Calculated properties

clean Rh(111) surface, surface Rh atom (bonded to 9 Rh, and to 2 C of the adsorbate; 0.1 Å above the adsorbate-free surface's top heavy atom; one of 2 alike) beside intact adsorbed aniline, coverage 1.01 per nm² by r2SCAN+rVV10 -> min. Rh-Rh bond distance 2.67 angstrom, longest Rh–Rh bond 2.82 angstrom, shortest Rh(surface)–C(adsorbate) bond length 2.13 angstrom, length of the longest rhodium–carbon bond to the adsorbed species 2.19 angstrom